Computed values

Q: What does r2SCAN meta-GGA give for the H$_{9}$Ir$_{2}$K$_{3}$(01$\bar{1}$2) surface (R$\bar{3}$c, #167)?
A: The semilocal ionisation energy is 4.15 eV and the semilocal electron affinity is 1.38 eV.

Q: What does r2SCAN+rVV10 give for the GaO$_{8}$Ti$_{2}$V(010) surface (Cmce, #64)?
A: The semilocal ionisation energy is 7.50 eV and the semilocal electron affinity is 6.12 eV.